Simulation summary

Mo in Im-3m, #229, substitutional Ru-Ru pair on Mo sites, 108-site supercell, 2.92 Å apart on lattice sites 2.73 Å apart, no shared host neighbours by r²SCAN (remark: this method missed its lab check on indium's pairs in Cu and Ag) → binding energy Eb (positive values indicate an attractive interaction) 0.117 eV
Ir in Fm-3m, #225, Mn_Ir-C_i pair, 108-site cell, d_pair = 2.05 Å, 4 host neighbors in common, CN(C–Ir) = 5 by PBEsol on rescaled r2SCAN geometries (remark: not checked against measurements; the functionals find different magnetic states) → binding energy Eb (positive values indicate an attractive interaction) 0.380 eV
Cu in Fm-3m, #225, substitutional W-W pair on Cu sites, cell with 108 lattice sites, actual separation 4.42 Å, nominal site separation 4.37 Å, 2 mutual host neighbours by r²SCAN (remark: this method missed its lab check on indium's pairs in Cu and Ag; the interaction reaches far, so further shells and periodic images may matter) → binding energy Eb (positive values indicate an attractive interaction) 0.193 eV
NiSi in Pnma, #62, O_Ni–O_Ni pair (both O atoms off-center), MnP structure type, 96-site cell, separated by 2.80 Å (3.34 Å between the unrelaxed lattice sites), 1 common host neighbour(s), both O with 3 Si neighbours by RPBE on rescaled r2SCAN geometries (remark: not checked against measurements; may include binding to the vacancy beside O) → binding energy Eb (positive values indicate an attractive interaction) -0.374 eV